Computed values

Task: estimate the r2SCAN meta-GGA result for Bi replacing Al in alpha-aluminium oxide (charge-neutral).
Answer: Bi off-site displacement Δr 0.36 Å

Task: estimate the r2SCAN meta-GGA result for Al-site Bi in wurtzite AlN (space group #186) (charge +2).
Answer: Bi off-site displacement Δr 0.02 Å